According to DFT (r2SCAN), Zr2GeSi3 in Pmmn, No. 59 has a phonon-limited resistivity at 300 K along the best direction of 13.74 μΩ cm.
According to DFT (r2SCAN), Na3Cu3P2 in R-3m has a bulk modulus of 43 GPa.
According to r2SCAN+rVV10, the (10-10) facet of caesium tetrafluoroaluminate in P-62m, No. 189 has a surface energy of 0.46 J/m2.
According to DFT (r2SCAN), the (110) facet of double perovskite Ba2ScNbO6 has a surface energy of 1.33 J/m2.